Computed values

Crystal, Space group, Method, Result
PdAg2Zn5, I4/mmm, r2SCAN, single-crystal elastic constant C11 156 GPa; single-crystal elastic constant C12 84.4 GPa; single-crystal elastic constant C13 114 GPa; single-crystal elastic constant C33 123 GPa; single-crystal elastic constant C44 66.9 GPa; single-crystal elastic constant C66 43.0 GPa
Pd5Au5Zn2, C2/m, r2SCAN, DOS at the Fermi level (SOC included) 0.31 per eV per atom
Ca2YAg3, Cmmm, r2SCAN, "unscreened plasma energy of the conduction electrons 4.93 eV; minimum principal-axis bare plasma energy ħω_p,min 4.00 eV; lowest plasmon energy 7.25 eV; plasmonic quality factor −ε1/ε2 at 633 nm 0.38; opaque-surface solar absorptance α_sol 32 %; fraction of daylight transmitted by a 10-nm-thick film 50 %"
Mg8Au2Ge, Immm, r2SCAN, λ at the reflectance dip 690 nm; reflectance at the dip minimum 53 %
Ba3Au2Al3, Cmcm, r2SCAN, plasma energy ħω_p 2.79 eV; √⟨v_F²⟩ 3.75 ×10⁵ m/s; resistivity–mean free path product (ρλ) 25.1 ×10⁻¹⁶ Ω m²; minimum plasma frequency 2.28 eV; largest intraband plasma frequency 3.38 eV; product of resistivity and electron mean free path along the most favourable axis 16.9 ×10⁻¹⁶ Ω m²
Ir2CoGa, Fm-3m, r2SCAN, "abs. cross section per particle volume (small sphere in water, 400–700 nm) 9.9 μm²/μm³; abs. cross section per particle volume (small sphere in water, 700–1350 nm) 4.5 μm²/μm³"
silver indium sulfide, Pmn21, r2SCAN+rVV10, E_form -0.5 eV per atom
NaPb2SbBr8, P2/m, r2SCAN+rVV10, mh at 8° to the (001) plane normal 0.61 mₑ; mh* (∥ b) 0.95 mₑ; effective mass of holes at 8° to the a-axis 1.1 mₑ